Computed values

| Compound | Symmetry | Theory | Total magnetic moment per atom [Bohr magnetons per atom] |
|---|---|---|---|
| Fe$_{13}$Ge$_2$ | P-1, #2 | GGA-PBEsol | 1.82 |
| Au$_2$Pd | P-3m1, #164 | r²SCAN | 0.00 |